Computed values

- orthorhombic Al2 Au1 Sc1 (space group Cmcm, #63): r2SCAN interband ε2 (0.5 eV) 22, interband ε2 (0.75 eV) 21, interband ε2 (1 eV) 27, interband ε2 (1.25 eV) 34, interband ε2 (1.5 eV) 30, interband ε2 (2 eV) 26